Simulation summary

According to r2SCAN+rVV10, the Gd_Hf defect at the head-to-tail 90° (011) domain wall in Pca21 Hf0.5Zr0.5O2 (a twin that exchanges b and c, by the operation (a,c,b), cations ordered in planes that alternate along a, charge -1, defect at (0, 0, 0) of the non-polar parent's cell, one defect per 75 Å² of wall) has a shortest bond of Gd (at its best place at the wall) of 2.17 Å, a Bader charge of Gd (at its best place at the wall) of 2.20 e, a shortest bond of Gd (in its preferred domain) of 2.17 Å and a Bader charge of Gd (in its preferred domain) of 2.20 e.